DFT results

| Formula | Symmetry | Case | Method | Remark | Result | experiment |
|---|---|---|---|---|---|---|
| HfSe2 | - | 2D slab | revPBE | - | electron effective mass 0.31 electron masses | - |
| monoclinic Na2CO3 | - | - | GGA-PBEsol | - | electron effective mass 0.61 electron masses | - |
| WMoGe2Si2 | #123 | - | GGA-PBEsol | - | elastic constant C33 451.2 GPa; elastic constant C44 183.0 GPa; Poisson's ratio (Hill average) 0.176; longitudinal speed of sound in a polycrystal 6.776 km/s; transverse speed of sound in a polycrystal 4.250 km/s; elastic Debye temperature 576.6 K | - |
| PdIrGeSi | Pm | - | r2SCAN meta-GGA | - | density of states within about 0.2 eV of the Fermi level 0.179 states/eV per atom | - |
| WPBr | P-6m2 | - | vdW-DF-cx | doubtful: it includes the strain energy of another functional's geometry | formation energy 0.07 eV per atom | - |
| 1T-HfS2 | #164 | - | GW (G0W0 from LDA) | - | theoretical band gap 1.87 eV | band gap = 1.96 eV |
| YbSi | #63 | - | GGA-PBEsol | - | density of states within about 0.2 eV of the Fermi level 1.915 states/eV per atom | - |
| Al5P2As3 | #160 | - | GGA-PBE | - | formation energy -0.54 eV per atom | - |